- Si at the C site near the SiO₂/polar 4H-SiC interfaces, model no. 3, SiO₂ on silicon-face (0001) 4H-SiC, site in the SiC 0.7 Å away from interface 1, with 4 nearest-neighbour Si: DFT-HSE06 (remark: one site in one model; a metastable level; this method missed its lab check) optical transition level for charge +1 → 0 above EV of 4H-SiC 0.46 eV, E_relax after vertical transition (+1 → 0) 0.46 eV, ΔQ between the relaxed geometries of charge states +1 and 0 1.2 amu^½ Å